Calculated properties

Na2MgSiO4 (space group Pc) by r2SCAN's bands fitted to HSE06's (with spin-orbit coupling) => electronic band gap used (HSE06 hybrid functional, spin-orbit effects included) 5.64 eV
alpha′-Ga2S3 (space group #9) by r2SCAN's bands fitted to HSE06's (with spin-orbit coupling) => electronic band gap used (HSE06 hybrid functional, spin-orbit effects included) 2.92 eV